Q: What does r²SCAN+rVV10 give for AgCNO in P2_1/m?
A: The average on-site IFC (Ag) is 101 N/m, the average on-site IFC (C) is 974 N/m, the average on-site IFC (O) is 479 N/m and the average on-site IFC (N) is 578 N/m.

Q: What does r²SCAN+rVV10 give for AgS2Sb in Pnma?
A: The average on-site IFC (Ag) is 46 N/m, the average on-site IFC (Sb) is 121 N/m and the average on-site IFC (S) is 106 N/m.